DFT results

Task: estimate the DFT-r2SCAN result for RaCo2N2 in I4/mcm (remark: One compound that might be among its lowest competing phases, RaCoN (structure by analogy, space group Pnma, with 60 atoms in its primitive cell), went uncalculated, so the energy above the hull may be too low).
Answer: ΔE_hull 22 meV per atom

Task: estimate the DFT-r2SCAN result for Mg3Ag5Sn in P63/mcm.
Answer: bare conduction-electron plasma energy Ep 5.89 eV, minimum unscreened ħω_p over polarizations 5.34 eV, lowest bulk plasmon energy 8.47 eV, localised surface plasmon Q factor (−ε1/ε2) for 633 nm light 1.2, solar-weighted absorptance of an optically thick sample 22 % and visible light transmittance of a 10 nm film 21 %

Q: What does r2SCAN+U give for Cs2V4O9 in I-42d?
A: The me* (DOS) is 15 m_e, the NC (300 K) is 1.5e+21 per cm³, the CB1–CB2 separation within the CBM spin channel is 0.00 eV, the hole effective mass mp* is 19 m_e, the m*_DOS,h is 16 m_e and the NV (300 K) is 1.7e+21 per cm³.

Task: estimate the DFT-r2SCAN result for Sc3Pd2Cu in P4/mmm.
Answer: shortest Sc–Cu bond length 2.81 angstrom and shortest Sc–Pd bond length 2.84 angstrom